Simulation summary

HSE06@PBE run on ordered Mg₀.₂₅Zn₀.₇₅S₀.₅Se₀.₅ (space group P3m1, #156) finished: computed maximum bandgap in the neighbourhood of the Fermi energy = 2.572 eV, computed energy gap between occupied and unoccupied states = 2.572 eV